Computed values

Within ωB97M-V/SMD//B3LYP-D4 with 12 explicit outer waters and a learned potential's vibrations, the aqueous conversion of [Ta(C2H4O2)(OH)3(H2O)] (octahedral, singlet, ligand bound by 2 alcohol O) to [Ta(C2H5O2)(OH)4(H2O)] (octahedral, singlet, ligand bound by 1 alcohol O, protonated at alcohol O) (balanced by liquid water; ligand, in any protonation state: ethylene glycol) (remark: not checked against measurements; unsure by about 10 kJ/mol) is found to have a standard Gibbs energy change at 25 °C of 10.0 kJ/mol. Within optB88-vdW//r2SCAN+rVV10, the reaction HfCl4 → HfCl3* + Cl* at a full inhibitor layer of butanethiol (bound by BuSH → C4H9S* + H*; 4.4 per nm²), less one molecule per cell, on pristine NiSi(010) in the Pnma setting, where b is the smallest lattice parameter (1.13 nm² supercell) (remark: not checked against measurements; other bonds change too; the reference layer relaxed to a lower form; the slab has a lower form) is found to have a reaction energy (from the separated reactants to the adsorbed products) of -0.74 eV. gadolinium-doped ZrO$_2$ in the polar Pca2_1 phase, Gd on 6.25% of cation sites with compensating V_O on 1.56% of O sites ((111) film, ε$_{xx}$ = ε$_{yy}$ = -2%, single SQS cell (Zr$_{30}$Gd$_2$O$_{63}$)) was studied in DFT-PBEsol (remark: not checked against measurements; the polar phase is strongly distorted), where its lattice constant a equals 5.177 Å, its lattice constant b equals 5.076 Å and its lattice constant c equals 5.122 Å. Ti_Al substitutional defect at the 180° DW on (10-10) in wz-AlN (zigzag-type IDB*, defect charge state +1, defect coverage of one per 93 Å² of wall) was studied in r2SCAN+rVV10, where its shortest bond of Ti (at its best place at the wall) equals 1.90 Å, its Bader charge of Ti (at its best place at the wall) equals 2.06 e, its shortest bond of Ti (in its preferred domain) equals 1.91 Å and its Bader charge of Ti (in its preferred domain) equals 2.05 e. Within LAK on r2SCAN geometries, an O atom (bonded to 1 Ga and 3 Zn; 3.19 Å from the defect) at interstitial H (charge -1; as a hydroxyl; nearest metals Zn at 2.4 Å, Zn at 2.5 Å, Zn at 2.6 Å, In at 2.8 Å and Zn at 3.1 Å) in In-Ga-Zn oxide (amorphous, 1:1:2 metal atomic ratio) (remark: such values missed their lab check; a learned potential made the glass; it may ionize in a larger cell; metals trap two of the electrons, and in HSE06 such forms are almost never as stable as charge +1) is found to have a quadrupole coupling C_Q of ¹⁷O of 3.81 MHz. Within ωB97M-V//ωB97X-D3(BJ), the dissociation of WOCl⁻ into WCl and O⁻ in the gas phase (remark: not checked against measurements; a ground state's spin is unsure) is found to have a dissociation energy at 0 K of 7.95 eV. Within PBE0-D3(BJ), the gas-phase reaction Zr(NMe2)3 → Zr(NMe2)2 + NMe2 is found to have a Zr-N distance to the leaving ligand in the reactant of 2.038 Å, a total Wiberg-Mayer bond order to the leaving ligand of 1.01, a relaxed force constant of the bond that breaks of 280 N/m, a Bader charge on the leaving ligand in the reactant of -0.61 e and an electronic dissociation energy to unrelaxed fragments of 396 kJ/mol. Ru(acac)2 + H → Ru(acac) + H(acac) (all species adsorbed on Ru(10-11)) (Hacac: acetylacetone (enol), acac: acetylacetonate) was studied in r2SCAN+rVV10//rev-vdW-DF2 (remark: this method puts whole depositions too far uphill; close to its periodic image, so may depend on the cell's size), where its reaction energy (each species adsorbed separately) equals 0.34 eV.